* Mo4W3 (space group R3m): PET-OMat-S (machine-learned potential) atomic volume 16 Å³/atom
* ordered Hf0.5Zr0.5N (space group P4/mmm): r2SCAN atomic volume 12 Å³/atom
* ZnHg2STe2 (space group Imm2): PBEsol atomic volume 29 Å³/atom
* Zr3N2O3 (space group Cmc21), under biaxial strain of -0.75% in the (001) plane: PET-OMAD-S+D3(BJ) (machine-learned potential) atomic volume 14 Å³/atom